crystal & space group & system & theory & remark & result \\
\hline
CH$_{3}$F adsorbed on Al/Cu-terminated θ-CuAl$_{2}$(101) & - & - & r2SCAN+rVV10//rev-vdW-DF2 & the same calculation in rev-vdW-DF2 missed its lab check on binding energies & Gibbs adsorption energy within the harmonic approximation at 200 °C and 10 Pa 0.74 eV; Gibbs adsorption energy within the harmonic approximation at 300 °C and 10 Pa 0.93 eV; Gibbs adsorption energy within the harmonic approximation at 400 °C and 10 Pa 1.11 eV \\
single strontium adatom on suspended monolayer SnS$_{2}$ (1T polytype) without defects & - & - & RPBE on r2SCAN+rVV10 geometries & not checked against measurements; at its deepest site an atom of Sn is displaced; a lower state that displaces an atom of the sheet isn't counted & E$_{b}$ for penetration through the sheet, from the most stable site 1.86 eV \\
cubic Os-Al compound OsAl & Pm$\bar{3}$m, no. 221 & Be diffusing by the vacancy mechanism, on Os's site, paired with a vacancy of Os, rich limits set by the pure elements or spontaneous vacancies, ignoring other compounds & RPBE on r2SCAN geometries & the same calculation in r2SCAN missed its lab check; an upper bound; diffusion in real samples may be far faster & activation energy for diffusion including vacancy formation in the osmium-rich limit 3.64 eV; activation energy for diffusion including vacancy formation in the aluminum-rich limit 2.92 eV \\
thermal atomic layer deposition of MoSi$_{2}$ from MoO$_{2}$Cl$_{2}$ followed by SiH$_{3}$Cl on the Mo/Si-terminated (110) surface of tetragonal MoSi$_{2}$ & - & doses: 10 Pa for 2 s then 100 Pa for 10 s, with 5 s purges & a mean-field microkinetic model on r2SCAN+rVV10//rev-vdW-DF2 (worse than guessing on published processes) & this model missed its lab check; some by-products' volatility is assumed; no growth of MoSi2, with solid SiO2 favoured; that may be false, as this functional puts deposition too far uphill & net number of Mo atoms deposited per unit area per cycle at 100 °C 0.00 atoms/nm²; net number of Si atoms deposited per unit area per cycle at 100 °C 0.00 atoms/nm²; net number of Mo atoms deposited per unit area per cycle at 300 °C 0.00 atoms/nm²; net number of Si atoms deposited per unit area per cycle at 300 °C 0.00 atoms/nm²; net number of Mo atoms deposited per unit area per cycle at 400 °C 0.00 atoms/nm²; net number of Si atoms deposited per unit area per cycle at 400 °C 0.00 atoms/nm² \\
O vacancy with added NH near the interface of amorphous SiO$_{2}$ on amorphous InGaZnO$_{4}$ & - & 2.2 Å into the amorphous InGaZnO4 from interface 1 & HSE06 & one site in one model; a metastable level; the glass itself may hold the carrier; the passivant doesn't stay bonded at the defect; the defect moves or rebonds away from this site; includes a wider rearrangement of the stack; an unsure charge correction; this method missed its lab check & +5/+4 CTL referenced to the VBM of amorphous InGaZnO$_{4}$ 1.74 eV; +4/+3 CTL referenced to the VBM of amorphous InGaZnO$_{4}$ 2.05 eV \\
clean w-ZnO(10$\bar{1}$0) & - & reaction Zr(NMe2)4 → Zr(NMe2)3* + NMe2* (dissociative adsorption), 1.34 nm² cell & RPBE//r2SCAN+rVV10 & r2SCAN+rVV10 missed its lab check on barriers; a higher saddle may lie on the way; crowded by its periodic images; the saddle covers only a later part of the step & ΔE‡ (from the adsorbed state) -0.03 eV; transition-state energy relative to the separated reactants -0.54 eV \\
F-for-O substitution in amorphous In-Ga oxide with 1 In to every 5 Ga & - & at an O site originally bonded to Ga at 1.84 Å, Ga at 1.87 Å, In at 2.09 Å, Fermi level at the conduction band minimum, against ½F2 and ½O2 & r2SCAN & a learned potential made the glass; not checked against measurements; one site in one model; includes a lasting rearrangement of the glass & formation energy of the defect in the +1 charge state -1.06 eV \\
Mo(110) (clean surface) & - & surface Mo atom (bonded to 10 Mo, and to 2 C and Pt of the adsorbate; 0.1 Å above the adsorbate-free surface's top heavy atom) beside intact adsorbed Pt(MeCp)Me3, coverage 0.89 per nm² & PBEsol ΔSCF on r2SCAN+rVV10 geometries & its lab check passed, but had no case like this; partly dissociated, with a bond stretched by over 18% & E$_{B}$(Mo 3d5/2) (E$_{F}$ = 0, calibrated to one experimental line) 227.96 eV; E$_{B}$(Mo 3d5/2) − E$_{B}$(substrate Mo 3d5/2) 0.06 eV \\
single Sn atom adsorbed at the B step edge (triangular microfacet) of Pt(111) & - & - & PBEsol & - & energy change on moving from the terrace to the foot of the step -0.556 eV \\
CH$_{3}$C(CH$_{3}$)NH on Al-terminated NiAl(100) & - & - & rev-vdW-DF2 & this method missed its lab check on binding energies & Gibbs adsorption energy within the harmonic approximation at 200 °C and 10 Pa -1.08 eV; Gibbs adsorption energy within the harmonic approximation at 300 °C and 10 Pa -0.78 eV; Gibbs adsorption energy within the harmonic approximation at 400 °C and 10 Pa -0.49 eV \\
CF$_{2}$ on bare silicon(111), (2×2) with adatoms and rest atoms & - & coverage 0.65 per nm², intact & rev-vdW-DF2//r2SCAN+rVV10 & the same calculation in r2SCAN+rVV10 missed its lab check; the gap nearly closes, so it's sensitive to the cell and method; at best metastable, as a reacted form is lower in r2SCAN+rVV10 & E$_{ads}$ (negative for stable adsorption) -1.61 eV \\
(2×2) phase of fcc-site O on Ir(111) at 1/4 ML coverage & - & C atom (bonded to 3 C, and to O of the surface) of intact adsorbed (1,3-cyclohexadiene)(methylcyclopentadienyl)iridium, coverage 0.98 per nm² & RPBE ΔSCF on r2SCAN+rVV10 geometries & not checked against measurements; partly dissociated, with a bond stretched by over 18%; a bond of the surface opens & core-level C 1s binding-energy shift (relative to C bonded to 3 C and Ir in gaseous Ir(MeCp)(chd), after adding the adsorbate-free surface's work function) 0.56 eV \\
unsupported 6-cation-layer ZrO$_{2}$ (101) slab cleaved from the tetragonal P42/nmc phase & - & indexed on a 3.6 × 3.6 × 5.2 Å cell, bare, doped with 1 Ba for Zr and 1 O vacancy per 45 Å² cell, dopants in the middle layers & r2SCAN+rVV10 & not checked against measurements; includes the doped film's leaving its phase & mean doping-induced bond-vector change in cation layer 1 from the surface, averaged over both faces 0.33 angstrom; mean doping-induced bond-vector change in cation layer 2 from the surface, averaged over both faces 0.35 angstrom; mean doping-induced bond-vector change in cation layer 3 from the surface, averaged over both faces 0.49 angstrom \\
reaction Co(EtCp)2* → Co(cyclo[C(CHCH3)CHCHCHCH])(EtCp)* + H* on Si-terminated CoSi2(111) precovered with 4.0 CH3 per nm² & - & 1.49 nm² cell & harmonic transition-state theory on RPBE//rev-vdW-DF2 & includes a transfer of charge that depends on the cell, and is probably overstated; may be too fast, as any rise to the separated fragments isn't counted; the reactant is unbound in this method, so this means little & log10 of the forward rate constant in s⁻¹ at 200 °C 2.2; log10 of the forward rate constant in s⁻¹ at 300 °C 4.1; log10 of the forward rate constant in s⁻¹ at 400 °C 5.4 \\
α-quartz SiO$_{2}$(10$\bar{1}$0) with 7.6 vicinal OH/nm² & - & Al atom (bonded to 3 C, and to O of the surface) of intact adsorbed AlMe3, coverage 0.76 per nm² & r2SCAN ΔSCF on r2SCAN+rVV10 geometries & not checked against measurements & aluminum 2p3/2 core-electron binding energy shift (ΔCEBE) from Al bonded to 3 C in an isolated Al(CH₃)₃ molecule -1.35 eV; initial-state contribution to the Al 2p3/2 core-level binding-energy shift relative to Al bonded to 3 C in gaseous AlMe3 -0.46 eV; final-state relaxation contribution to the Al 2p3/2 XPS shift relative to Al bonded to 3 C in the gas-phase AlMe3 molecule -0.89 eV \\
thermal TiSi2 ALD on Si-terminated C49-TiSi2(021) (a < c < b) using TiI4/SiH3CH3 cycles & - & doses: 10 Pa for 2 s then 100 Pa for 10 s, with 5 s purges & a mean-field microkinetic model on r2SCAN+rVV10//rev-vdW-DF2 (worse than guessing on published processes) & this model missed its lab check; saturation is unsure, as dense layers rebuild the surface; no growth of TiSi2, with solid C favoured; that may be false, as this functional puts deposition too far uphill & net number of Si atoms deposited per unit area per cycle at 400 °C 0.00 atoms/nm²; net number of Ti atoms deposited per unit area per cycle at 400 °C 0.00 atoms/nm² \\